Simulation summary

Co2In3 (No. 164)
functional: GGA-PBEsol
density of states within about 0.2 eV of the Fermi level: 0.933 states/eV per atom
spin polarisation near the Fermi level: -25.27 %
shear modulus (Hill average): 55.16 GPa
Young's modulus (Hill average): 142.8 GPa
elastic constant C11: 182.2 GPa
elastic constant C12: 91.87 GPa